DFT results

formula & space group & case & functional & remark & E_surf [J m-2] \\
\hline
TaNbN2 & P-6m2 & (11-20) surface, 5.9 Å film & PET-OMAD-S (machine-learned potential) & - & 2.5 \\
PbBi & Fm-3m & (001) surface, 16.0 Å film & RPBE & doubtful: it includes the strain energy of another functional's geometry & 0.1 \\
TiGeSi & #43 & (100) facet, 4.9-Å-thick slab & PW91 & doubtful: it includes the strain energy of another functional's geometry & 1.1 \\
CrB-type nickel monoboride & - & (001) facet, 8.9-Å-thick slab & DFT (LDA) & - & 3.1 \\
B1 indium nitride & - & (001) facet, 9.3-Å-thick slab & PET-OMAD-S (machine-learned potential) & - & 0.8 \\
Au2Sc3CsTe6 & #12 & (110) facet, 12.0-Å-thick slab & DFT (LDA) & - & 0.5 \\
Cd3SSeTe & #8 & (010) facet, 6.6-Å-thick slab & DFT (LDA) & doubtful: it includes the strain energy of another functional's geometry & 0.4 \\
CoRuV2Si2 & #31 & (100) facet, 3.7-Å-thick slab & MACE-MPA-0 (machine-learned potential) & - & 2.1 \\